First-principles data

According to r²SCAN+U, LiMnIO6 in R3 has a minimum splitting between the top two valence bands near the VBM of 0.13 eV, a hole effective mass in the lightest direction of 4.79 m0, a hole effective mass in the heaviest direction of 6.76 m0 and a splitting between the top two valence bands at the VBM of 0.28 eV.
According to r²SCAN+D4, BC2N in P2221 has a minimum splitting between the top two valence bands near the VBM of 0.18 eV, a hole effective mass in the lightest direction of 0.43 m0, a hole effective mass in the heaviest direction of 0.67 m0 and a splitting between the top two valence bands at the VBM of 0.19 eV.
According to r²SCAN+U, La2CoFeO6 in C2/m has a minimum splitting between the top two valence bands near the VBM of 0.00 eV, a hole effective mass in the lightest direction of 0.64 m0, a hole effective mass in the heaviest direction of 4.56 m0 and a splitting between the top two valence bands at the VBM of 0.10 eV.
According to r²SCAN+D4, NbTe4I in C2/c has a minimum splitting between the top two valence bands near the VBM of 0.19 eV, a hole effective mass in the lightest direction of 0.37 m0, a hole effective mass in the heaviest direction of 2.01 m0, a splitting between the top two valence bands at the VBM of 0.28 eV, an intralayer anisotropy factor of m_e* (largest/smallest) of 6.2 and a smallest principal electron effective mass in the layer plane of 0.36 m0.
According to r²SCAN+D4, TaNS in Pmmn has a minimum splitting between the top two valence bands near the VBM of 0.44 eV, a hole effective mass in the lightest direction of 0.15 m0, a hole effective mass in the heaviest direction of 2.38 m0, a splitting between the top two valence bands at the VBM of 0.52 eV and an average in-plane hole effective mass of 0.20 m0.
According to r²SCAN+D4, W2MoS6 in Cm has a minimum splitting between the top two valence bands near the VBM of 0.58 eV, a hole effective mass in the lightest direction of 0.77 m0, a hole effective mass in the heaviest direction of 0.84 m0, a splitting between the top two valence bands at the VBM of 0.67 eV and an avg. intralayer electron eff. mass of 0.41 m0.
According to r²SCAN+D4, BiI3 in Cmcm has a minimum splitting between the top two valence bands near the VBM of 0.01 eV, a hole effective mass in the lightest direction of 0.86 m0, a hole effective mass in the heaviest direction of 2.44 m0 and a splitting between the top two valence bands at the VBM of 0.20 eV.